DFT results

Formula  Case  Theory  Remark  Activation energy Ea [eV]  Reverse activation barrier measured from the adsorbed final state [eV]
otherwise H-covered Si(001)-2×1  reaction GeH2* → Ge* + H2(g) (elimination from an adsorbed fragment; the group's H leaves with one of its own H atoms) bridging neighbouring atoms of two dimers in one row (Si and Si), 2.36 nm² cell  ωB97M-V//r2SCAN+rVV10 with a CCSD(T) cluster correction  not checked against measurements  1.79  1.10